DFT results

- monoclinic HfO₂ [P2₁/c], complex formed by an oxygen monovacancy and hafnium-site zirconium, O site in a shell of 3 Hf, mean radius 2.08 Å, charge states +1 and 0 with net moments of 1 μB and 0 μB respectively, the 0 state being metastable: r2SCAN meta-GGA (remark: such values missed their lab check) ΔE_rel at q = +1, initial geometry q = 0 0.97 eV, mean number of phonons emitted (Huang–Rhys factor) on relaxing in charge state +1 from the charge 0 geometry 30, ħω_eff, charge state q = +1, along the +1/0 configuration coordinate 26 meV, ΔE_rel at q = 0, initial geometry q = +1 0.89 eV, mean number of phonons emitted (Huang–Rhys factor) on relaxing in charge state 0 from the charge +1 geometry 29, ħω_eff, charge state q = 0, along the +1/0 configuration coordinate 24 meV
- 4H-SiC, complex formed by a carbon monovacancy and silicon-site arsenic, hh configuration (C at an h site, Si at an h site), magnetic moment 0 μB in charge state +1 and 1 μB in charge state 0: HSE06 hybrid DFT (remark: such values missed their lab check) ΔE_rel at q = +1, initial geometry q = 0 0.54 eV, mean number of phonons emitted (Huang–Rhys factor) on relaxing in charge state +1 from the charge 0 geometry 14, ħω_eff, charge state q = +1, along the +1/0 configuration coordinate 34 meV, ΔE_rel at q = 0, initial geometry q = +1 0.59 eV, mean number of phonons emitted (Huang–Rhys factor) on relaxing in charge state 0 from the charge +1 geometry 14, ħω_eff, charge state q = 0, along the +1/0 configuration coordinate 38 meV
- α-quartz SiO₂, silicon-site copper, total magnetic moment 2 μB for q = -1 and 1 μB for q = -2: DD-r²SCAN (remark: such values missed their lab check) ΔE_rel at q = -1, initial geometry q = -2 1.22 eV, mean number of phonons emitted (Huang–Rhys factor) on relaxing in charge state -1 from the charge -2 geometry 28, ħω_eff, charge state q = -1, along the -1/-2 configuration coordinate 36 meV, ΔE_rel at q = -2, initial geometry q = -1 1.22 eV, mean number of phonons emitted (Huang–Rhys factor) on relaxing in charge state -2 from the charge -1 geometry 29, ħω_eff, charge state q = -2, along the -1/-2 configuration coordinate 33 meV
- diamond cubic Si [Fd-3m], vacancy of Si next to a vacancy of Si, net spin 0 μB at charge 0 and 1 μB at charge -1: r2SCAN meta-GGA (remark: may be a broken-symmetry spin state; the spin is unsure; such values missed their lab check) ΔE_rel at q = 0, initial geometry q = -1 0.15 eV, mean number of phonons emitted (Huang–Rhys factor) on relaxing in charge state 0 from the charge -1 geometry 12, ħω_eff, charge state q = 0, along the 0/-1 configuration coordinate 13 meV, ΔE_rel at q = -1, initial geometry q = 0 0.14 eV, mean number of phonons emitted (Huang–Rhys factor) on relaxing in charge state -1 from the charge 0 geometry 12, ħω_eff, charge state q = -1, along the 0/-1 configuration coordinate 12 meV
- wurtzite AlN [P63mc], Ge on N's site, net spin 1 μB at charge +4 and 2 μB at charge +3: HSE06 hybrid DFT (remark: one charge is never the lowest (negative U); an unsure charge correction; such values missed their lab check) ΔE_rel at q = +4, initial geometry q = +3 0.95 eV, mean number of phonons emitted (Huang–Rhys factor) on relaxing in charge state +4 from the charge +3 geometry 36, ħω_eff, charge state q = +4, along the +4/+3 configuration coordinate 22 meV, ΔE_rel at q = +3, initial geometry q = +4 1.84 eV, mean number of phonons emitted (Huang–Rhys factor) on relaxing in charge state +3 from the charge +4 geometry 69, ħω_eff, charge state q = +3, along the +4/+3 configuration coordinate 24 meV
- Ge, substitutional selenium dopant, total magnetic moment 1 μB for q = +1 and 0 μB for q = 0: HSE06 hybrid DFT (remark: such values missed their lab check) ΔE_rel at q = +1, initial geometry q = 0 0.01 eV, mean number of phonons emitted (Huang–Rhys factor) on relaxing in charge state +1 from the charge 0 geometry 0.57, ħω_eff, charge state q = +1, along the +1/0 configuration coordinate 21 meV, ΔE_rel at q = 0, initial geometry q = +1 0.01 eV, mean number of phonons emitted (Huang–Rhys factor) on relaxing in charge state 0 from the charge +1 geometry 0.54, ħω_eff, charge state q = 0, along the +1/0 configuration coordinate 20 meV
- baddeleyite (ZrO₂), fluorine interstitial defect, net spin moment: 1 μB for charge 0, 0 μB for charge -1, metastable defect configuration for charge 0: r2SCAN meta-GGA (remark: from an extrapolated curve; such values missed their lab check) ΔE_rel at q = 0, initial geometry q = -1 1.19 eV, mean number of phonons emitted (Huang–Rhys factor) on relaxing in charge state 0 from the charge -1 geometry 30
- alpha-Al2O3 [R-3c], Hf on Al's site, net spin 1 μB at charge 0 and 0 μB at charge -1: r2SCAN meta-GGA (remark: from an extrapolated curve; such values missed their lab check) ΔE_rel at q = -1, initial geometry q = 0 1.77 eV
- zinc-blende SiGe [F-43m], Tc on Si's site, an ordered alloy, net spin 2 μB at charge +1 and 1 μB at charge 0: r2SCAN meta-GGA (remark: one charge would lose its carrier to a band; such values missed their lab check) ΔE_rel at q = +1, initial geometry q = 0 0.05 eV, mean number of phonons emitted (Huang–Rhys factor) on relaxing in charge state +1 from the charge 0 geometry 2.3, ħω_eff, charge state q = +1, along the +1/0 configuration coordinate 23 meV, ΔE_rel at q = 0, initial geometry q = +1 0.06 eV, mean number of phonons emitted (Huang–Rhys factor) on relaxing in charge state 0 from the charge +1 geometry 2.3, ħω_eff, charge state q = 0, along the +1/0 configuration coordinate 25 meV
- β-Si₃N₄, nitrogen-on-silicon antisite, total magnetic moment 0 μB for q = +1 and 1 μB for q = 0: HISS (remark: a lower electronic state was found; such values missed their lab check) ΔE_rel at q = +1, initial geometry q = 0 1.39 eV, mean number of phonons emitted (Huang–Rhys factor) on relaxing in charge state +1 from the charge 0 geometry 19, ħω_eff, charge state q = +1, along the +1/0 configuration coordinate 68 meV, ΔE_rel at q = 0, initial geometry q = +1 3.06 eV, mean number of phonons emitted (Huang–Rhys factor) on relaxing in charge state 0 from the charge +1 geometry 72, ħω_eff, charge state q = 0, along the +1/0 configuration coordinate 40 meV
- GaN, nitrogen-site antimony, total magnetic moment 1 μB for q = +1 and 0 μB for q = 0: HISS (remark: such values missed their lab check) ΔE_rel at q = +1, initial geometry q = 0 0.53 eV, mean number of phonons emitted (Huang–Rhys factor) on relaxing in charge state +1 from the charge 0 geometry 12, ħω_eff, charge state q = +1, along the +1/0 configuration coordinate 38 meV, ΔE_rel at q = 0, initial geometry q = +1 0.59 eV, mean number of phonons emitted (Huang–Rhys factor) on relaxing in charge state 0 from the charge +1 geometry 12, ħω_eff, charge state q = 0, along the +1/0 configuration coordinate 42 meV
- monoclinic ZrHfO₄ [Pc], hafnium-site platinum, total magnetic moment 1 μB for q = -3 and 0 μB for q = -4: DD-r²SCAN (remark: it has rearranged away from the named sites; one charge is never the lowest (negative U); such values missed their lab check) ΔE_rel at q = -3, initial geometry q = -4 1.57 eV, ΔE_rel at q = -4, initial geometry q = -3 1.59 eV
- CuAu-I ordered GaInAs₂, gallium-on-arsenic antisite, total magnetic moment 0 μB for q = 0 and 1 μB for q = -1: HSE06 hybrid DFT (remark: such values missed their lab check) ΔE_rel at q = 0, initial geometry q = -1 0.21 eV, mean number of phonons emitted (Huang–Rhys factor) on relaxing in charge state 0 from the charge -1 geometry 23, ħω_eff, charge state q = 0, along the 0/-1 configuration coordinate 9 meV, ΔE_rel at q = -1, initial geometry q = 0 0.26 eV, mean number of phonons emitted (Huang–Rhys factor) on relaxing in charge state -1 from the charge 0 geometry 25, ħω_eff, charge state q = -1, along the 0/-1 configuration coordinate 10 meV
- monoclinic ZnGaInO₄ [P2/m], complex formed by an indium monovacancy and zinc-site lithium, cation-ordered structure, In site coordinated by 6 O, average distance 2.19 Å, total magnetic moment 2 μB for q = 0 and 1 μB for q = -1: HSE06 hybrid DFT (remark: the same atoms are lower as another defect; from an extrapolated curve; such values missed their lab check) ΔE_rel at q = 0, initial geometry q = -1 1.01 eV, mean number of phonons emitted (Huang–Rhys factor) on relaxing in charge state 0 from the charge -1 geometry 32